Simulation summary

formula; symmetry; method; incompressibility [GPa]; measured
Pb2Sn4S3Se3; Pm; DFT (LDA); 53; -
intermetallic MgAg; R-3m, #166; PET-OMAD-S (machine-learned potential); 63; MgAg (Pm-3m): bulk modulus 66 GPa
Lu4SeS3; Pm-3m; DFT-r2SCAN; 106; -
Sn2Si3Ge5; Imm2; AM05; 65; -
Ge2 Hf1 O8 Sn1; Cm, #8; DFT-PBE; 162; -
Ge4 Li4 Nb3 O20 Ta1; Pm, #6; SevenNet-l3i5 (machine-learned potential); 93; -
YSc2Al3N6; P2/m; PET-MAD-S 1.6+D3(BJ) (machine-learned potential); 182; -
tungsten molybdenum silicide (W2MoSi6); C222, #21; DFT-PBE; 216; -
HgZn2SeTe2; P3m1; PET-MAD-S 1.6 (machine-learned potential); 46; -
ScAlN2; P4/mmm; MACE-MPA-0 (machine-learned potential); 225; -
Li2 Na2 Nb3 O12 Ta1; R3, #146; MACE-MPA-0 (machine-learned potential); 89; -
Cd2 Mg2 Se1 Te3; C2, #5; DFT-PBEsol; 41; -